DFT results

[r2SCAN] Ca5Ge3O11 (space group P-1), (101) surface: surface energy = 0.9 J/m²
[r2SCAN] Ti9O2N4 (space group P-3c1), (01-14) surface: surface energy = 2.3 J/m²
[r2SCAN] (001) BiAsS3 surface (space group Pnma, #62): surface energy = 0.2 J/m²
[r2SCAN] cubic SrTiO3 (space group Pm-3m), (110) surface: surface energy = 1.2 J/m²
[r2SCAN] (110) Sr2PdAl2 surface (space group C2/c, #15): surface energy = 0.7 J/m²
[r2SCAN] (102) MoCoB surface (space group Pnma, #62), NM calculation: surface energy = 3.8 J/m²
[r2SCAN] Ti6In2N (space group P4/mmm), (112) surface: surface energy = 1.7 J/m²
[r²SCAN+rVV10] (01-15) Pb6InTe8 surface (space group R-3, #148) (remark: perhaps lowered by a distortion): surface energy = 0.2 J/m²
[r2SCAN] (110) B2 AgZn surface: surface energy = 1.0 J/m²
[r2SCAN] (211) TiAs2 surface (space group Pnnm, #58): surface energy = 1.0 J/m²
[r2SCAN] (110) Ti6In2O surface (space group C2/m, #12): surface energy = 1.7 J/m²
[r2SCAN] (01-11) Zr6N surface (space group P-3m1, #164): surface energy = 1.8 J/m²
[r2SCAN] (111) CaY2Se4 surface (space group P2/m, #10): surface energy = 0.4 J/m²
[r2SCAN] (10-14) ScZrC2 surface (space group R-3m, #166): surface energy = 1.6 J/m²
[r2SCAN] (0001) ordered Mn5Sn1.5Ge1.5 surface (space group P-62m, #189): surface energy = 0.8 J/m²
[r2SCAN] (001) WCr2 surface (space group I4/mmm, #139), NM calculation: surface energy = 4.0 J/m²
[r2SCAN] (211) Zn16Be16OTe31 surface (space group Imm2, #44): surface energy = 0.5 J/m²
[r²SCAN+rVV10] Sc5TlGa2 (space group I4/mcm), (001) surface: surface energy = 1.5 J/m²
[r2SCAN] (111) HfTi2Ge surface (space group Cmcm, #63): surface energy = 2.0 J/m²
[r2SCAN] (001) Ti2WGa surface (space group P4/mmm, #123): surface energy = 1.9 J/m²
[r2SCAN] (11-20) GdMgGa surface (space group P-62m, #189): surface energy = 1.2 J/m²
[r2SCAN] CaPd5As2 (space group Immm), (103) surface: surface energy = 1.0 J/m²
[r2SCAN] (21-30) ScMnSi surface (space group P-62m, #189): surface energy = 1.8 J/m²
[PBEsol] (111) Ni2B surface (space group I4/mcm, #140), NM calculation: surface energy = 2.8 J/m²
[r2SCAN] (101) Ba3In2O6 surface (space group I4/mmm, #139): surface energy = 0.8 J/m²
[PBEsol] (010) ScGe2 surface (space group Cmcm, #63): surface energy = 1.3 J/m²
[r2SCAN] TiNiIr2 (space group P4/mmm), (212) surface, no spin: surface energy = 2.9 J/m²
[r2SCAN] (10-11) Mg12Cd4Te15Se surface (space group R3m, #160): surface energy = 0.4 J/m²
[r2SCAN] (101) La2Ir2Ga surface (space group C2/c, #15): surface energy = 1.0 J/m²
[RPBE] (20-21) hexagonal Pd2Ge surface (space group P-62m, #189): surface energy = 1.0 J/m²
[r2SCAN] RbEr2Cu3Se5 (space group Cmcm), (010) surface: surface energy = 0.4 J/m²
[r2SCAN] (001) Fe5Al6 surface (space group I4/mmm, #139): surface energy = 1.5 J/m²